Computed values

According to r²SCAN, Mg on the Al site at the Σ3 (111)[1-10] symmetric tilt grain boundary of CsCl-type RuAl (segregant areal density 6.49 nm^-2) has a shortest Mg-Ru distance of 2.70 Å, a shortest Mg-Al distance of 3.14 Å, a Bader charge of the Mg solute of 1.59 e and an expansion normal to the boundary, relative to the clean one of 0.09 Å.